Calculated properties

AgCuNi4Sn2 in Pm by PET-OMat-S (machine-learned potential) → mean atomic volume 14 Å³ per atom
ordered AlP0.6As0.4 in I-4m2, -0.75% biaxial strain in the (110) plane by GFN1-xTB (tight binding) → mean atomic volume 21 Å³ per atom